Crystal	Space group	Case	measured	Method	Result
TiV3	No. 129	-	-	PET-MAD-S 1.6 (machine-learned potential)	volume 14.4 Å³/atom
B4 zinc oxide	-	-	bulk modulus = 144 GPa (wurtzite, Voigt average from measured single-crystal stiffnesses)	PBEsol	bulk modulus 145 GPa
BaAuGa	No. 62	-	-	PBEsol	volume 24.7 Å³/atom
NbCoSi	No. 216	-	-	PET-OMat-S (machine-learned potential)	longitudinal speed of sound in a polycrystal 7.070 km/s; transverse speed of sound in a polycrystal 3.799 km/s; elastic Debye temperature 512.1 K
Gd3GaO	Pm-3m	-	-	MACE-MPA-0 (machine-learned potential)	formation energy -1.44 eV/atom
PtPdNiAl	No. 47	-	-	LDA	density of states within about 0.4 eV of the Fermi level 0.892 states/eV per atom; spin polarisation near the Fermi level -7.20 %; largest spin moment on one atom 0.141 μB
Rb2CuAuC4	No. 123	m/n superlattice, m = 1, n = 1	-	HSE06	theoretical band gap 3.01 eV
TiTaRuNi3	R3m	-	-	MACE-MPA-0 (machine-learned potential)	volume 13.4 Å³/atom
niobium disulfide	No. 194	-	-	HSE06+D3(BJ)	density of states within about 0.4 eV of the Fermi level 0.465 states/eV per atom
Li2TiCrSe4	No. 10	-	-	MACE-MPA-0 (machine-learned potential)	formation energy -1.01 eV/atom
Ag4SiGeS2Te4	Cm	1 + 1 superlattice	-	MS-B86bl	theoretical band gap 0.24 eV
PtGeSe	No. 198	-	-	PET-MAD-S 1.6 (machine-learned potential)	formation energy -0.61 eV/atom